Simulation summary

crystal; space group; system; theory; result
Al5B2P2As5; #160; (0001)-plane biaxial strain: +3%; hybrid DFT (HSE06); calculated E_gap 0.95 eV
USb2; Pnma; -; DFT (r2SCAN); magnetic moment per atom 0.76 μB/atom